Calculated properties

We ran DFT-HSE06 on HfPdNiGa (space group F-43m) (remark: doubtful: it includes the strain energy of another functional's geometry) and found that its formation energy is -0.71 eV per atom.
When ZnSnAsP (space group I2₁2₁2₁) (1 + 1 superlattice) is calculated with DFT (LDA), the computed band-gap energy is 0.17 eV.